formula & symmetry & case & theory & result \\
\hline
Mo$_2$Cr$_3$Fe & R$\bar{3}$m & +3% [11$\bar{2}$0] uniaxial strain, lateral dimensions fixed & HSE06 & D(E) averaged from about 0.2 eV below to about 0.2 eV above E$_F$ 0.700 states/eV per atom; energy relative to the unstrained structure 14.96 meV/atom; tension-positive uniaxial stress 12.54 GPa \\
Sc$_2$ZrPd$_3$ & Immm & - & WC & D(E) averaged from about 0.4 eV below to about 0.4 eV above E$_F$ 0.639 states/eV per atom \\